Simulation summary

BiScWO6 in P3 was studied in r2SCAN, where its E_form equals -2.49 eV per atom. orthorhombic PbO was studied in PBEsol, where its E_form equals -1.10 eV per atom. In experiments on it, the formation enthalpy is -215.33 kJ/mol (β, yellow, orthorhombic, 298.15 K). Within r2SCAN, LiGeBr3 in R3c is found to have an E_form of -1.03 eV per atom. Within r2SCAN, AuAlGeSe4 in Pc is found to have an E_form of -0.47 eV per atom. Within r2SCAN, AgPo2 in Pa-3 is found to have an E_form of 0.04 eV per atom. RbPH2 in P2_1/m was studied in HSE06, where its E_form equals -0.32 eV per atom. Within r2SCAN, Cu2SeS in P3m1 is found to have an E_form of -0.21 eV per atom. Within r2SCAN, FeInO3 in R3m is found to have an E_form of -1.75 eV per atom.